Relaxed structures from a DFT study of one He atom on free-standing pristine monolayer 1H-MoSe2

They can include metastable forms, forms that only their symmetry keeps from distorting, and reference structures, such as a clean host or a free molecule. Many lattices were held, and may come from another functional. Learned potentials proposed many of the starting structures, and made any amorphous part.

A sheet (1 He, 27 Mo and 54 Se atoms), relaxed in r2SCAN+rVV10:
82
Lattice="14.8841 8.5933 0 -14.8841 8.5933 0 0 0 17" pbc="T T F"
Se -1.654 0.955 5.066
Se 1.654 0.955 5.067
Se -6.615 3.819 5.067
Se -3.308 3.819 5.067
Se 0.001 3.82 5.067
Se 3.308 3.819 5.067
Se 6.616 3.819 5.068
Se -11.576 6.683 5.067
Se -8.269 6.684 5.067
Se -4.961 6.684 5.067
Se -1.654 6.684 5.067
Se 1.654 6.684 5.067
Se 4.962 6.684 5.067
Se 8.269 6.684 5.066
Se 11.577 6.683 5.067
Se -9.922 9.548 5.067
Se -6.615 9.548 5.067
Se -3.307 9.548 5.067
Se 0 9.548 5.067
Se 3.308 9.548 5.067
Se 6.615 9.548 5.067
Se 9.923 9.548 5.067
Se -4.961 12.412 5.067
Se -1.653 12.412 5.067
Se 1.654 12.412 5.067
Se 4.961 12.412 5.067
Se 0 15.277 5.067
Mo -3.307 1.909 6.726
Mo 0 1.909 6.725
Mo 3.308 1.91 6.726
Mo -8.269 4.774 6.726
Mo -4.961 4.774 6.726
Mo -1.654 4.774 6.726
Mo 1.654 4.774 6.726
Mo 4.961 4.774 6.726
Mo 8.27 4.774 6.726
Mo -13.231 7.638 6.726
Mo -9.922 7.639 6.726
Mo -6.615 7.639 6.726
Mo -3.307 7.638 6.726
Mo 0 7.638 6.726
Mo 3.308 7.638 6.726
Mo 6.616 7.638 6.726
Mo 9.923 7.638 6.726
Mo 13.231 7.639 6.726
Mo -8.269 10.503 6.726
Mo -4.961 10.503 6.726
Mo -1.654 10.503 6.726
Mo 1.654 10.503 6.726
Mo 4.961 10.503 6.726
Mo 8.269 10.503 6.726
Mo -3.307 13.367 6.726
Mo 0 13.367 6.726
Mo 3.308 13.367 6.726
Se -1.654 0.955 8.385
Se 1.654 0.955 8.385
Se -6.615 3.819 8.384
Se -3.308 3.819 8.384
Se 0 3.819 8.384
Se 3.308 3.819 8.385
Se 6.616 3.819 8.384
Se -11.577 6.684 8.385
Se -8.269 6.684 8.385
Se -4.961 6.684 8.385
Se -1.654 6.683 8.385
Se 1.654 6.683 8.385
Se 4.962 6.684 8.385
Se 8.27 6.684 8.385
Se 11.577 6.684 8.384
Se -9.922 9.548 8.385
Se -6.615 9.548 8.385
Se -3.307 9.548 8.385
Se 0 9.548 8.384
Se 3.308 9.548 8.385
Se 6.615 9.548 8.385
Se 9.923 9.548 8.384
Se -4.961 12.413 8.385
Se -1.653 12.412 8.385
Se 1.654 12.412 8.385
Se 4.962 12.412 8.385
Se 0 15.277 8.385
He -14.85 8.61 11.934

A sheet (1 He, 27 Mo and 54 Se atoms), relaxed in r2SCAN+rVV10:
82
Lattice="14.8841 8.5933 0 -14.8841 8.5933 0 0 0 17" pbc="T T F"
Se -1.654 0.955 5.213
Se 1.654 0.955 5.213
Se -6.615 3.819 5.214
Se -3.308 3.82 5.214
Se 0 3.82 5.214
Se 3.308 3.819 5.214
Se 6.615 3.819 5.214
Se -11.576 6.684 5.214
Se -8.269 6.684 5.215
Se -4.961 6.684 5.214
Se -1.654 6.684 5.214
Se 1.654 6.684 5.214
Se 4.961 6.684 5.214
Se 8.269 6.684 5.215
Se 11.576 6.684 5.214
Se -9.923 9.548 5.214
Se -6.615 9.548 5.214
Se -3.308 9.548 5.214
Se 0 9.549 5.214
Se 3.308 9.548 5.214
Se 6.615 9.548 5.214
Se 9.923 9.548 5.214
Se -4.962 12.412 5.215
Se -1.654 12.413 5.214
Se 1.654 12.413 5.214
Se 4.962 12.412 5.214
Se 0 15.277 5.213
Mo -3.307 1.91 6.873
Mo 0 1.91 6.872
Mo 3.307 1.909 6.873
Mo -8.269 4.774 6.873
Mo -4.961 4.774 6.873
Mo -1.654 4.774 6.873
Mo 1.654 4.774 6.873
Mo 4.961 4.774 6.873
Mo 8.268 4.774 6.873
Mo -13.23 7.639 6.872
Mo -9.923 7.638 6.873
Mo -6.615 7.639 6.873
Mo -3.308 7.639 6.873
Mo 0 7.639 6.873
Mo 3.308 7.639 6.873
Mo 6.615 7.638 6.873
Mo 9.923 7.639 6.873
Mo 13.23 7.639 6.872
Mo -8.269 10.503 6.873
Mo -4.962 10.503 6.873
Mo -1.654 10.503 6.873
Mo 1.654 10.503 6.873
Mo 4.962 10.503 6.873
Mo 8.269 10.503 6.873
Mo -3.308 13.368 6.873
Mo 0 13.368 6.872
Mo 3.308 13.368 6.873
Se -1.653 0.955 8.531
Se 1.653 0.955 8.531
Se -6.615 3.819 8.532
Se -3.307 3.819 8.532
Se 0 3.819 8.532
Se 3.307 3.819 8.532
Se 6.615 3.819 8.533
Se -11.577 6.684 8.532
Se -8.269 6.684 8.532
Se -4.961 6.684 8.533
Se -1.654 6.684 8.532
Se 1.654 6.684 8.532
Se 4.961 6.684 8.533
Se 8.269 6.684 8.532
Se 11.577 6.684 8.532
Se -9.923 9.548 8.532
Se -6.615 9.548 8.533
Se -3.308 9.548 8.532
Se 0 9.549 8.532
Se 3.308 9.548 8.533
Se 6.615 9.548 8.532
Se 9.923 9.548 8.532
Se -4.961 12.413 8.532
Se -1.654 12.413 8.532
Se 1.654 12.413 8.532
Se 4.961 12.413 8.532
Se 0 15.277 8.531
He 0.026 17.145 11.787

A sheet (1 He, 27 Mo and 54 Se atoms), relaxed in r2SCAN+rVV10:
82
Lattice="14.8841 8.5933 0 -14.8841 8.5933 0 0 0 17" pbc="T T F"
Se -3.315 3.827 6.842
Se 3.313 3.827 6.842
Se 6.604 3.811 6.84
Se -0.001 3.882 6.802
Se -11.48 6.631 6.775
Se 11.478 6.631 6.775
Se -8.237 6.671 6.841
Se -4.951 6.686 6.835
Se -1.655 6.698 6.842
Se 1.654 6.698 6.842
Se 4.949 6.687 6.835
Se 8.236 6.672 6.841
Se -9.898 9.536 6.836
Se -6.611 9.538 6.836
Se 6.61 9.539 6.836
Se 9.896 9.536 6.837
Se -13.183 9.57 6.848
Se -3.307 9.553 6.839
Se -0.001 9.563 6.843
Se 3.306 9.554 6.839
Se 13.181 9.57 6.848
Se -4.985 12.391 6.84
Se -1.662 12.424 6.845
Se 1.66 12.424 6.845
Se 4.984 12.391 6.84
Se 8.279 12.405 6.841
Se -0.001 15.308 6.889
He -0.002 0.253 8.5
Mo -0.001 2.064 8.5
Mo -4.957 4.784 8.5
Mo -1.644 4.784 8.5
Mo 1.642 4.784 8.5
Mo 4.955 4.784 8.5
Mo -13.012 7.53 8.5
Mo 13.011 7.53 8.5
Mo -9.894 7.616 8.5
Mo -6.596 7.634 8.5
Mo -3.308 7.645 8.5
Mo 3.307 7.645 8.5
Mo 6.595 7.635 8.5
Mo 9.893 7.617 8.5
Mo -0.001 7.651 8.5
Mo -11.521 10.516 8.5
Mo -8.26 10.491 8.5
Mo -4.968 10.49 8.5
Mo -1.661 10.512 8.5
Mo 1.66 10.512 8.5
Mo 4.967 10.49 8.5
Mo 8.258 10.491 8.5
Mo 11.52 10.516 8.5
Mo -6.634 13.354 8.5
Mo -3.348 13.364 8.5
Mo -0.001 13.361 8.5
Mo 3.347 13.364 8.5
Mo 6.633 13.354 8.5
Se -0.001 15.307 10.111
Se -3.315 3.827 10.158
Se 3.313 3.827 10.158
Se 6.604 3.811 10.159
Se -0.001 3.882 10.198
Se -11.48 6.631 10.225
Se 11.478 6.631 10.225
Se -8.237 6.671 10.159
Se -4.951 6.686 10.165
Se -1.655 6.698 10.158
Se 1.654 6.698 10.158
Se 4.949 6.687 10.165
Se 8.236 6.671 10.159
Se -9.898 9.536 10.163
Se -6.611 9.538 10.164
Se 6.61 9.538 10.164
Se 9.896 9.536 10.164
Se -13.183 9.57 10.151
Se -3.307 9.553 10.161
Se -0.001 9.563 10.156
Se 3.306 9.554 10.161
Se 13.182 9.57 10.152
Se -4.985 12.391 10.16
Se -1.662 12.424 10.155
Se 1.66 12.424 10.155
Se 4.984 12.391 10.16
Se 8.279 12.405 10.16

A sheet (1 He, 27 Mo and 54 Se atoms), relaxed in r2SCAN+rVV10:
82
Lattice="14.8841 8.5933 0 -14.8841 8.5933 0 0 0 17" pbc="T T F"
He 0.023 17.165 5.116
Se -1.654 0.955 8.566
Se 1.653 0.955 8.566
Se -6.615 3.819 8.566
Se -3.308 3.819 8.566
Se 0 3.818 8.566
Se 3.307 3.819 8.566
Se 6.615 3.819 8.566
Se -11.577 6.684 8.566
Se -8.269 6.684 8.566
Se -4.962 6.684 8.566
Se -1.654 6.683 8.565
Se 1.653 6.683 8.565
Se 4.961 6.684 8.565
Se 8.269 6.684 8.565
Se 11.577 6.684 8.566
Se -9.923 9.548 8.566
Se -6.616 9.548 8.566
Se -3.308 9.548 8.565
Se 0 9.548 8.565
Se 3.307 9.548 8.565
Se 6.615 9.548 8.566
Se 9.923 9.548 8.566
Se -4.961 12.413 8.565
Se -1.654 12.413 8.566
Se 1.654 12.413 8.566
Se 4.961 12.413 8.566
Se 0 15.277 8.566
Mo -3.307 1.909 10.225
Mo 0 1.909 10.225
Mo 3.307 1.909 10.225
Mo -8.269 4.774 10.225
Mo -4.962 4.774 10.225
Mo -1.654 4.774 10.224
Mo 1.654 4.774 10.224
Mo 4.961 4.774 10.224
Mo 8.269 4.774 10.224
Mo -13.231 7.639 10.225
Mo -9.923 7.639 10.225
Mo -6.616 7.639 10.225
Mo -3.308 7.638 10.224
Mo 0 7.638 10.224
Mo 3.307 7.638 10.224
Mo 6.615 7.639 10.224
Mo 9.923 7.639 10.225
Mo 13.231 7.639 10.225
Mo -8.269 10.503 10.225
Mo -4.961 10.503 10.224
Mo -1.654 10.503 10.224
Mo 1.654 10.503 10.224
Mo 4.961 10.503 10.225
Mo 8.269 10.503 10.225
Mo -3.308 13.367 10.224
Mo 0 13.367 10.225
Mo 3.307 13.367 10.225
Se -1.654 0.955 11.884
Se 1.654 0.955 11.884
Se -6.615 3.819 11.884
Se -3.308 3.819 11.884
Se 0 3.819 11.883
Se 3.308 3.819 11.884
Se 6.615 3.82 11.883
Se -11.577 6.684 11.884
Se -8.269 6.684 11.884
Se -4.962 6.684 11.883
Se -1.654 6.684 11.883
Se 1.653 6.684 11.883
Se 4.961 6.684 11.883
Se 8.269 6.684 11.883
Se 11.576 6.684 11.883
Se -9.923 9.548 11.884
Se -6.615 9.549 11.883
Se -3.308 9.548 11.883
Se 0 9.548 11.883
Se 3.307 9.548 11.883
Se 6.615 9.548 11.883
Se 9.923 9.548 11.884
Se -4.961 12.413 11.883
Se -1.654 12.412 11.883
Se 1.653 12.412 11.884
Se 4.961 12.412 11.884
Se 0 15.277 11.884
